Calculated properties

gaseous Ir(C4H6) (name: (butadiene)iridium) was studied in G0W0@ωB97X-D3(BJ)//ωB97X-D3(BJ) (remark: not checked against measurements), where its ionization energy of occupied level 19, counted from the highest, degenerate levels grouped equals 26.0 eV.

Within r²SCAN, a substitutional iron impurity at the yttrium site in C-type Y₂O₃ (on Y bonded to 6 O at 2.28 Å on average, magnetization 5 μB per cell at charge 0 and 4 μB per cell at charge -1) (remark: the host also self-traps holes; such barriers missed their lab check, and real ones can be far lower) is found to have a classical h⁺ capture barrier (CCD curve crossing, q_initial = -1) of 0.87 eV and an activation barrier for capture of a hole at charge -1, Marcus model of 0.81 eV.

Within r2SCAN+rVV10, the reaction Cl* + H* → HCl(g) (recombinative desorption) at the two atoms of one dimer (Ga-Cl and As-H) on otherwise clean GaAs(001)-c(4×4)α (the dimer is the middle one of its block, 1.28 nm² cell) (remark: this method missed its lab check on barriers) is found to have an activation energy Ea of 1.08 eV, a reverse activation energy from the adsorbed products of 0.26 eV and an energetic span of the reaction path, desorption included (largest rise from any state to a later one) of 1.12 eV.

a free-standing TiO₂(110) thin film (rutile, P42/mnm, 6 cation layers) (2×1 in-plane supercell, bare slab, 2 Ga replacing Ti plus 1 O vacancy in a 38 Å² cell, dopants in the topmost cation layer) was studied in LDA on r2SCAN+rVV10 geometries (remark: the same calculation in r2SCAN+rVV10 missed its lab check), where its Ga segregation energy from the middle of the slab, negative values favourable equals -0.253 eV per Ga.

Within PBEsol ΔSCF on r2SCAN+rVV10 geometries, a C atom (bonded to 3 C, and to Hf of the surface) of intact adsorbed Ru(EtCp)2 on pristine (001) facet of m-HfO₂ (at a coverage of 0.95/nm²) (remark: its lab check passed, but had no case like this; the surface is metastable, as it has a lower form; partly dissociated, with a bond stretched by over 18%; a bond of the surface opens; less sure, as electrons probably drifted into a level that the hole pulls down) is found to have an EB(C 1s) (adsorbate-free surface E_vac = 0, calibrated to one experimental line) of 289.95 eV.

Within r²SCAN, a substitutional iridium impurity at the gallium site in corundum-type Ga₂O₃ is found to have an iridium Bader net charge at a total defect charge of +3 of 2.26 e, an iridium Bader net charge at a total defect charge of +2 of 2.06 e, an iridium Bader net charge at a total defect charge of +1 of 1.79 e and an iridium Bader net charge at a total defect charge of 0 of 1.41 e.

A surface Ti atom (bonded to 5 O, and to O of the adsorbate; 0.7 Å below the adsorbate-free surface's top heavy atom) beside intact adsorbed H2O2 on bare anatase TiO2(101) (coverage 0.86 per nm²) was studied in PBEsol ΔSCF on r2SCAN+rVV10 geometries (remark: less sure for a transition metal in a compound), where its ΔBE(Ti 2p3/2) vs. the substrate peak equals 0.01 eV.

Within optB86b-vdW, the bilayer with HfS₂ below and HfSSe above, AbC BaC stacking, HfSSe layered Se-Hf-S from the bottom (stacking notation starts at the bottom, capitals mark anions, common in-plane lattice imposed on the layers) (remark: not checked against measurements) is found to have a valence-band maximum (VBM) vs. vacuum above the slab of -5.809 eV and a conduction band edge with respect to the vacuum level above the slab of -5.344 eV.

Within HSE, a lanthanum–vacancy defect pair (La_Ca–V_F) in fluorite CaF₂ (minimum-energy configuration at every charge state) (remark: the supercell may bias an open shell's anisotropy; not checked against measurements) is found to have a change in defect formation energy at -1.5% volumetric strain under hydrostatic deformation, charge state +1, Fermi level at the VBM of 78 meV, a change in defect formation energy at +1.5% volumetric strain under hydrostatic deformation, charge state +1, Fermi level at the VBM of -76 meV, a ΔEf at -2% biaxial strain in the (001) plane, lowest-energy defect orientation, q = +1, EF = E_VBM of 210 meV, a ΔEf at +2% biaxial strain in the (001) plane, lowest-energy defect orientation, q = +1, EF = E_VBM of -42 meV, a formation enthalpy change of the defect in charge state +1 with uniaxial loading along [110] to -1% strain, preferred orientation, Fermi energy at the valence-band edge of 23 meV and a formation enthalpy change of the defect in charge state +1 with uniaxial loading along [110] to +1% strain, preferred orientation, Fermi energy at the valence-band edge of -9 meV.

Within r²SCAN, an In atom (bonded to 5 O; to 6 O without the defect; 2.28 Å from the defect) at an O vacancy (charge +2; the missing O was bonded to 2 In and 1 Zn; nearest metals Zn at 2.2 Å, In at 2.3 Å, In at 2.4 Å, Zn at 2.7 Å and In at 3.0 Å) in amorphous In-Ga-Zn oxide (In:Ga:Zn = 3:1:2) (remark: such values missed their lab check, which had only other elements; a learned potential made the glass; includes a lasting rearrangement of the glass; the sign means little, as η is near 1) is found to have a nuclear quadrupole interaction constant C_Q(¹¹⁵In) of -148 MHz and an asymmetry ηQ of the quadrupole coupling tensor of 0.90.

A C atom (in C12H29N3Ta; bonded to N and 3 C) of the adsorbed product of the step O-H* + Ta(NtBu)(NEt2)3 → O-Ta(NtBu)(NEt2)2* + HNEt2 on hydroxylated monoclinic ZrO2(-111), with 4.5 bridging OH per nm² (coverage 0.75 per nm²) was studied in r2SCAN on r2SCAN+rVV10 geometries (remark: the product may have lower forms), where its Bader atomic charge q(C) in the electronic ground state equals 0.44 e, its atoms-in-molecules (AIM) charge on C with the core vacancy present and its charge counted equals -0.67 e and its Bader electrons gained by the adsorbate upon core-hole creation (overestimates the charge transfer) equals 0.19.

Within r2SCAN on HSE06 geometries, a fluorine–gallium defect pair (F_C–Ga_Si) in 4H-SiC (4H polytype, charge +1, spin 1/2, on the hexagonal site of Si and the quasi-cubic site of C, about C1 symmetry, nucleus: Si with 3 C at 1.85 to 1.86 Å, with the most spin) (remark: this charge is never the stable one) is found to have a spin density integrated over the atom's Voronoi cell of 0.407 electrons.

A substitutional zirconium impurity at the aluminum site in GaAl₃P₄ (space group P4̄3m) (chemically ordered alloy) was studied in r2SCAN with HSE06 band edges + a polaron self-interaction correction (remark: this method missed its lab check on levels), where its ZPL energy for hole capture by the 0 charge state equals 1.54 eV, its relaxation energy E_rel (hole capture, initial charge 0) equals 0.12 eV and its emission FWHM at room temperature for hole capture in charge state 0 equals 0.18 eV.

Within rev-vdW-DF2, PF₃ adlayer on the Rh(100) surface (1.16 nm² of surface per periodic cell) is found to have an average binding energy per adsorbate at 0.9 per nm², with negative meaning bound of -1.85 eV, an average binding energy per adsorbate at 1.7 per nm², with negative meaning bound of -1.86 eV, an average binding energy per adsorbate at 2.6 per nm², with negative meaning bound of -1.87 eV, an average binding energy per adsorbate at 3.4 per nm², with negative meaning bound of -1.87 eV, an average binding energy per adsorbate at 4.3 per nm², with negative meaning bound of -1.87 eV and an average binding energy per adsorbate at 5.2 per nm², with negative meaning bound of -1.74 eV.

Within r²SCAN, As on O's site in wurtzite ZnO (space group P63mc) (net spin 2 μB at charge +1 and 1 μB at charge 0) (remark: this method missed its lab check) is found to have a (1+/0) defect level above the top of the valence band of 0.52 eV and a (1+/0) defect level below the bottom of the conduction band of 0.74 eV.

The 12 Zn atoms in amorphous 3:2:1 indium-gallium-zinc oxide (undefected host, quenched structure no. 8) was studied in r²SCAN (remark: not checked against measurements; a learned potential made the glass), where its σ of the initial-state Zn 1s CLS over atoms equals 0.29 eV, its minimum minus mean Zn 1s binding energy in the initial-state approximation equals -0.73 eV and its max. initial-state Zn 1s BE shift (vs. the mean of these Zn atoms) equals 0.35 eV.

A carbon–nitrogen defect pair (C_N–N_O) in sinoite (Si₂N₂O) (minimum-energy configuration at every charge state) was studied in DD-r2SCAN (remark: the supercell may bias an open shell's anisotropy; not checked against measurements), where its lowest principal value of the force dipole tensor at defect charge q = -1, Fermi level at the top of the valence band (positive when it dilates the crystal) equals 5.4 eV, its median eigenvalue of Pij for q = -1 and EF = Ev (positive = lattice expansion) equals 8.9 eV and its largest principal value of the elastic dipole tensor in charge state -1 with the Fermi level at the VBM (positive for lattice expansion) equals 11.9 eV.

zinc blende BeO doped with 41.7% Zn on the cation sites (σ = 0, single SQS configuration, Be₂₈Zn₂₀O₄₈) was studied in r2SCAN+rVV10 (remark: not checked against measurements), where its energy above the wurtzite phase equals -14.4 meV per formula unit.

gaseous Si(OMe)2 (name: dimethoxosilicon) was studied in binary-encounter-Bethe (BEB) theory on G0W0 levels//ωB97X-D3(BJ) (remark: not checked against measurements), where its Maxwell-averaged electron ionisation rate coefficient ⟨σv⟩ at Te = 2 eV equals 3.2e-16 m³/s, its Maxwell-averaged electron ionisation rate coefficient ⟨σv⟩ at Te = 3 eV equals 2.5e-15 m³/s, its Maxwell-averaged electron ionisation rate coefficient ⟨σv⟩ at Te = 5 eV equals 1.6e-14 m³/s and its Maxwell-averaged electron ionisation rate coefficient ⟨σv⟩ at Te = 10 eV equals 8.5e-14 m³/s.

The etch step (*N)3SiF + HCl(g) → (*N)2SiClF + *NH (HCl breaking the Si-N back bond) on amorphous Si3N4 with 4.3 NH2 and 4.3 NH per nm² (at the Si that starts bonded to F at 1.61, N at 1.74, N at 1.74 and N at 1.75 Å, whose 1.74 Å bond breaks, 1.16 nm² cell) was studied in RPBE//r2SCAN+rVV10 (remark: r2SCAN+rVV10 missed its lab check on barriers; a higher saddle may lie on the way; its edge-sharing tetrahedra may be unusually reactive; one patch of a glass that a learned potential made; one site of one small amorphous model; the saddle covers only a later part of the step; the surface is metastable, as it has a lower form), where its TS energy relative to isolated reactants equals 1.78 eV.

the reaction WOCl4* + H* → WOCl3* + HCl* on Si-terminated tetragonal WSi2(112) precovered with 7.2 H per nm² (1.24 nm² cell) was studied in RPBE//rev-vdW-DF2 (remark: the barrier may be too high, as the path starts above the reactants' lowest state; the layer rearranges into a higher form than its reference, and a lower one may exist; the clean surface's value is doubtful; the barrier may be too low, as DFT didn't follow the whole path; the clean surface was searched harder than the layer; DFT didn't follow the whole path; further bonds break past the saddle), where its transition-state energy relative to that on the clean surface, both referenced to the gas phase equals 1.33 eV.

Within HISS, interstitial H near the interface of HfO2 on GaAs(110) (0.0 Å into the GaAs from interface 2, the lower (110) face of GaAs against HfO2, bonded to 1 H at charge +1, bonded to 1 Hf at charge -1) (remark: one site in one model; the defect moves or rebonds away from this site; the same calculation in HSE06 missed its lab check) is found to have a (+1/-1) charge transition level above the VBM of GaAs of 1.05 eV.

interstitial fluorine just below the Si/Ti-terminated (0001) surface of Ti₅Si₃ (2.1 F/nm², most stable site at depth ≤ 2.15 Å) was studied in BEEF-vdW on rescaled rev-vdW-DF2 geometries (remark: the same calculation in rev-vdW-DF2 missed its lab check on pure metals; not fully relaxed), where its fluorine incorporation energy for μ_F = E(HF) − ½ E(H₂) (gas-phase references, negative if exothermic) equals -1.03 eV.

Within binary-encounter-Bethe (BEB) theory on G0W0 levels//ωB97X-D3(BJ), gaseous SnCl3(OAc) (name: (acetato)trichlorotin) (remark: not checked against measurements) is found to have an electron-impact total ionization cross section (TICS) at 100 eV of 19.9 Å², an electron-impact total ionization cross section (TICS) at 200 eV of 15.9 Å², an electron-impact total ionization cross section (TICS) at 500 eV of 9.31 Å² and an electron-impact total ionization cross section (TICS) at 1000 eV of 5.64 Å².

Within DD-PBE0 on HSE06 geometries, a scandium–hydrogen defect pair (Sc_Al–Hᵢ) in w-AlN (charge 0, spin 1/2, about Cs symmetry, nucleus: Al with 4 N at 1.87 to 1.89 Å, 3.98 Å from the atom with the most spin) (remark: this charge is never the stable one; the isotropic part lacks core polarization) is found to have an isotropic hyperfine parameter a for ²⁷Al of 25.2 MHz and a ²⁷Al anisotropic hyperfine constant b (A∥ = a + 2b) of 2.59 MHz.

an adlayer of atomic C on Al/Cu-terminated η2-CuAl(001) (axes b < c < a) (1.23 nm² of surface per periodic cell) was studied in rev-vdW-DF2 (remark: not checked against measurements), where its average formation energy per adsorbed species at 0.8 per square nanometre, relative to CH₄ and H₂ in the gas phase equals 2.40 eV.

Within r2SCAN on HSE06 geometries, a hafnium–vacancy defect pair (Hf_La–V_La) in hexagonal La₂O₃ (space group P3̄m1) (charge +1, spin 1/2, about C1 symmetry, nucleus: La with 7 O at 2.27 to 2.82 Å, 2.63 Å from the atom with the most spin) (remark: a lower, rearranged state exists) is found to have a spin density integrated over the atom's Voronoi cell of -0.005 electrons.

Within r²SCAN, cleavage through a sheet of Cu on Ti sites in the (100) plane of TiN (space group Fm-3m) (2.79 Cu per nm² or 1 per 4 primitive cells of the plane, neutral cell, cut between atomic planes 2.12 Å apart, with Ti and N outermost on both sides) (remark: not checked against measurements) is found to have a change in relaxed work of separation per Cu atom (bulk-to-surface segregation energy, negative if embrittling) of -0.51 eV, a relative change in relaxed cleavage energy compared with the pristine crystal of -7.7 % and a relaxed cleavage energy (sum over both faces) of 2.73 J m-2.

Within TASK, Lu2Ni2Al (space group Immm) (remark: not checked against measurements) is found to have a ballistic conductance per unit area across the (111) plane of 0.586 ×10¹⁵ S/m² and an orientation-averaged ballistic conductance per unit area of 0.543 ×10¹⁵ S/m².

A substitutional potassium impurity at the gallium site in wurtzite GaN (charge +1, spin 3/2, about Cs symmetry, nucleus: Ga with 4 N at 1.93 to 1.95 Å, 1.95 Å from the atom with the most spin) was studied in DD-PBE0 on HSE06 geometries (remark: a state with opposed spins is lower; the ground state is unsure; the isotropic part lacks core polarization), where its ⁶⁹Ga isotropic hyperfine coupling equals -28.4 MHz and its dipolar hyperfine coupling T(⁶⁹Ga) (A∥ = A_iso + 2T) equals -0.35 MHz.

the tetragonal (P42/nmc) phase of ZrO₂ doped with Lu on 6.25% of cation sites, with 1.56% of the O sites vacant for charge compensation (Zr₃₀Lu₂O₆₃ SQS supercell, one configuration, matched to the polar phase's (001) plane at -2% biaxial strain, own lowest-energy orientation) was studied in HSE06 on r2SCAN+rVV10 geometries (remark: the same calculation in r2SCAN+rVV10 missed its lab check), where its ΔE vs. polar Pca21 film equals -3.8 meV per formula unit.

inward migration of atomic boron at the (101̄0) surface of ruthenium (B areal density 1.4 nm⁻², from the energetically preferred site in the top 2.15 Å to that 2.15–4.3 Å below the surface) was studied in BEEF-vdW on rescaled rev-vdW-DF2 geometries (remark: not checked against measurements; a host atom moved far off its site), where its overall activation barrier Ea (not ZPE-corrected) equals 2.42 eV.